DFT results

With DFT-r2SCAN, we obtain for the MgAg7Zn4(-121) surface in P-1, triclinic a specific surface energy of 0.9 J m⁻². Calculations on HfMoN2 in Pnma, orthorhombic with DFT-r2SCAN yield a volume per atom of 11 A^3/atom. With DFT-r2SCAN, we obtain for the L10 PdZn(211) surface in P4/mmm, tetragonal a vacuum work function of 4.4 eV. With DFT-r2SCAN, we obtain for HfPtZn in Cmcm, orthorhombic a ρ_calc of 14.27 g/cm^3, an energy relative to the most stable decomposition products of -51 meV/atom, a cohesive energy of 5.41 eV/atom and a total DOS at the Fermi energy of 0.39 per eV per atom. Calculations on the MnAl5(21-30) surface in P-62m, hexagonal with DFT-r2SCAN yield a specific surface energy of 1.1 J m⁻². With DFT-r2SCAN, we obtain for BaAlF5 in P212121 a r2SCAN-calculated ε_inf of 2.21. Calculations on AgMn16Cr7O32 in P-1, triclinic with DFT-HSE06 yield a computed bandgap energy of 2.2 eV. Calculations on the Na3Mg2SbO6(131) surface in C2/m, monoclinic with DFT-r2SCAN yield a specific surface energy of 0.9 J m⁻². With DFT-r2SCAN, we obtain for Ni5Al6 in Immm, orthorhombic a magnetization M of 0.0 Bohr magnetons per atom. With r2SCAN+rVV10, we obtain for the (100) surface of Sr in Fm-3m a vacuum work function of 2.6 eV. When Sr (Fm-3m) is measured, the work function is 2.7403 eV (effective Richardson-Dushman value, from emission slope, thermionic emission). With DFT-r2SCAN, we obtain for Sc2MgC in R-3m, rhombohedral a volume per atom of 19 A^3/atom. Calculations on the ZnSn(BO3)2(0001) surface in R-3, rhombohedral with r2SCAN+rVV10 (remark: may be polar) yield a specific surface energy of 2.4 J m⁻². Calculations on ordered PbZr0.125Ti0.875O4 in Fmm2, orthorhombic with DFT-HSE06 yield a magnetization M of 0.0 Bohr magnetons per atom. Calculations on the TiWAl6(113) surface in P4/mmm, tetragonal with DFT-r2SCAN yield a vacuum work function of 4.3 eV. Calculations on a neutral Ge vacancy in PdGeTe4 in P2/m with r2SCAN+rVV10 yield a vacancy-induced Δμ_tot of 0.00 Bohr magnetons. Calculations on Pt9Ag17As in R3m, rhombohedral with DFT-r2SCAN yield a magnetization M of 0.0 Bohr magnetons per atom. Calculations on BaAu2SnS4 in C222_1, orthorhombic with r2SCAN+rVV10 yield a ρ_calc of 6.40 g/cm^3, an energy relative to the most stable decomposition products of -11 meV/atom and a cohesive energy of 4.09 eV/atom. As measured, it has a density of 6.34 g/cm³ (orthorhombic, calculated from lattice parameters). With r2SCAN, against HSE06's band edges, we obtain for P_i in hafnium(IV) oxide (HfO2) in Pca2_1, orthorhombic a position of the defect's donor level below E_CBM of 2.36 eV, an EA − EV of 3.72 eV and an energy separation between the deepest defect level and the nearest band edge of 2.65 eV. With DFT-HSE06, we obtain for CuGaOS in P2_1/c, monoclinic a computed bandgap energy of 1.2 eV. With r2SCAN+D4, we obtain for Sc2C in P-3m1 a computed bandgap energy of 0.0 eV. Calculations on the Fe6Ga2Al(10-2) surface in C2/m, monoclinic with DFT-r2SCAN yield a specific surface energy of 2.1 J m⁻². Calculations on the Ga15SbN16(100) surface in Im-3m, cubic with DFT-r2SCAN yield a specific surface energy of 0.7 J m⁻². Calculations on the Fe3CoAl4(104) surface in P4/mmm, tetragonal with RPBE yield a ΔE_O (RPBE) of -1.107 eV. With DFT-HSE06, we obtain for CdZr(AsO4)2 in I-4m2, tetragonal a computed direct gap Eg^dir of 5.54 eV. With DFT-r2SCAN, we obtain for ordered Sr0.8Ca0.2O in I4/m, tetragonal an elongation of the Wulff polyhedron of 1, a flatness of the minimum-surface-energy crystal shape of 1.013, a proportion of the equilibrium particle surface occupied by the dominant facet type of 66 %, an area-weighted mean surface energy from the Wulff construction of 0.64 J m⁻², an E_f of a 5 nm nanoparticle of -2.907 eV/atom and a particle sphericity from the Wulff construction of 0.81. Calculations on BaZn2O3 in Immm, orthorhombic with DFT-HSE06 yield a computed direct gap Eg^dir of 3.72 eV. Calculations on ordered Hf0.25Ti0.75N in Cmmm, orthorhombic with DFT-PBEsol (remark: 100% if the elements aren't told apart) yield a proportion of the equilibrium particle surface occupied by the dominant facet type of 67 %. Calculations on TmCu4Ge2 in P4_2/mnm, tetragonal with DFT-r2SCAN yield a formation energy from the elements of -0.3 eV/atom. With r2SCAN+U, we obtain for Co3Fe4(PO4)6 in P-1, triclinic an elastic shear modulus of 60 GPa and an E of 154 GPa. With DFT-r2SCAN, we obtain for Cu6ZnGe in Pmm2, orthorhombic a volume per atom of 12 A^3/atom. With r2SCAN, from the Fermi surface, we obtain for Ta4Nb2W3 in P-3m1, trigonal a mean plasma frequency of 6.80 eV. Calculations on the Dy2Ir2Sn(211) surface in P4/mbm, tetragonal with DFT-r2SCAN (remark: perhaps lowered by a distortion) yield a specific surface energy of 1.1 J m⁻².